Computed values

According to r2SCAN with HSE06 band edges, MoN on a GaSb(001) substrate (remark: this method failed a lab check: a barrier's change between two contacts on one III–V crystal; this method failed a lab check: a barrier's change between two nitrides or other such compounds on Si or Ge) has an electron barrier of 0.39 eV and a hole barrier of 0.15 eV.
At the r2SCAN+rVV10 with HSE06 band edges level, the P4/mbm Ta₃B₂(100)/I4/mmm Sr₂ZnN₂(110) interface (remark: this method failed a lab check: a barrier's change between two metals on one substrate) shows an electron barrier of 0.02 eV and a hole barrier of 1.60 eV.
According to r2SCAN with HSE06 band edges, NbCr₂ on an AlGaN₂(0001̄) substrate (remark: this method failed its lab check) has an electron barrier of 1.48 eV and a hole barrier of 2.71 eV.
According to HSE06 hybrid DFT, Be in place of Ga at the interface of Pt(311) on GaN(10-10) (2.02×10¹⁴ per cm²) (remark: an idealized interface; the same calculation in r2SCAN failed its lab check on Si and Ge) has an electron barrier of 1.97 eV and a hole barrier of 1.22 eV.
At the r2SCAN with HSE06 band edges level, Ni on a 6H-SiC(0001̄) substrate (remark: this method failed its lab check) shows an electron barrier of 1.34 eV and a hole barrier of 1.57 eV. In experiments on Ni on SiC (6H), the Schottky barrier for electrons is 1.59 eV ((000-1) face, n-type, C-face, as-deposited contact) and the Schottky barrier for holes is 1.62 eV (300 K, p-type, linear fit in T, I-V).
According to r2SCAN+rVV10 with HSE06 band edges, the P4₂/mnm IrO₂(100)/Pnma CaSnO₃(100) interface (remark: this method failed a lab check: a barrier's change between two metals on one substrate) has an electron barrier of 0.70 eV and a hole barrier of 3.50 eV.
At the r2SCAN with HSE06 band edges level, TiSb₂ on a GaN(0001) substrate (remark: this method failed its lab check) shows an electron barrier of 0.64 eV and a hole barrier of 2.51 eV.
At the r2SCAN with HSE06 band edges level, PtTe₂ on a β-Ga₂O₃(100) substrate (remark: this method failed its lab check) shows an electron barrier of 1.40 eV and a hole barrier of 2.78 eV.
According to r2SCAN+rVV10 with HSE06 band edges, the P4/mmm CoPt(001)/P6₃mc InN(112̄0) interface (remark: this method failed a lab check: a barrier's change between two metals on one substrate) has an electron barrier of -0.65 eV and a hole barrier of 1.33 eV.
At the r2SCAN+rVV10 with HSE06 band edges level, the Pnma CoB(001)/Pnnm RuAs₂(010) interface (remark: this method failed a lab check: a barrier's change between two metals on one substrate) shows an electron barrier of 0.03 eV and a hole barrier of 0.97 eV.
According to r2SCAN with HSE06 band edges, Zr₂Pd on a Si(111) substrate (remark: this method failed its lab check) has an electron barrier of 0.29 eV and a hole barrier of 0.83 eV.
At the r2SCAN with HSE06 band edges level, Mg on a GaN(0001) substrate (remark: this method failed its lab check) shows an electron barrier of 1.28 eV and a hole barrier of 1.88 eV. Experiment gives Mg on GaN a Schottky barrier for electrons of 0.77 eV (n-type, ion sputtered and annealed, XPS) and a Schottky barrier for holes of 1.92 eV (p-type, ion sputtered and annealed, XPS).
At the r2SCAN with HSE06 band edges level, Lu on a CdTe(001) substrate (remark: this method failed a lab check: a barrier's change between two contacts on one III–V crystal; this method failed a lab check: a barrier's change between two nitrides or other such compounds on Si or Ge) shows an electron barrier of -0.09 eV and a hole barrier of 1.33 eV.
At the r2SCAN+rVV10 with HSE06 band edges level, Fd-3m YRh2(100) on P-43m Cu3VS4(100) (remark: this method failed a lab check: a barrier's change between two metals on one substrate) shows an electron barrier of 0.80 eV and a hole barrier of 1.20 eV.
According to r2SCAN+rVV10 with HSE06 band edges, Ag(001) on top of Sr-terminated SrHfO₃(010) has an electron barrier of 2.96 eV.
According to r2SCAN with HSE06 band edges, Ni₃B on a β-Ga₂O₃(100) substrate (remark: this method failed its lab check) has an electron barrier of 0.21 eV and a hole barrier of 3.98 eV.
At the r2SCAN+rVV10 with HSE06 band edges level, P-3m1 TiTe2(0001) on P63mc GaN(0001)A (remark: this method failed a lab check: a barrier's change between two metals on one substrate) shows an electron barrier of 0.32 eV and a hole barrier of 2.88 eV.
According to r2SCAN with HSE06 band edges, PtAl2 on c-BN(001) (remark: this method failed its lab check) has an electron barrier of 2.73 eV and a hole barrier of 3.05 eV.
At the r2SCAN+rVV10 with HSE06 band edges level, Ni(111) on top of WO₃(1̄01) shows an electron barrier of 0.01 eV.
According to r2SCAN+rVV10 with HSE06 band edges, the P6₃/mmc Zn(0001)/P2₁/c LaTaO₄(001) interface (remark: this method failed a lab check: a barrier's change between two metals on one substrate) has an electron barrier of 0.94 eV and a hole barrier of 4.06 eV.
According to r2SCAN with HSE06 band edges, CaSi on a Si(110) substrate, with interfacial Sc (remark: this method failed its lab check) has an electron barrier of 0.48 eV and a hole barrier of 0.64 eV.
According to r2SCAN with HSE06 band edges, CoSi2 on BeTe(110) (remark: this method failed a lab check: a barrier's change between two contacts on one III–V crystal; this method failed a lab check: a barrier's change between two nitrides or other such compounds on Si or Ge) has an electron barrier of 1.74 eV and a hole barrier of 0.67 eV.
At the r2SCAN with HSE06 band edges level, Sc₃Si₅ on a Si(111) substrate, with interfacial In (remark: this method failed its lab check) shows an electron barrier of 0.38 eV and a hole barrier of 0.74 eV.
According to r2SCAN+rVV10 with HSE06 band edges, Re(0001) on top of Mg-terminated KMgF₃(001) has an electron barrier of 4.45 eV.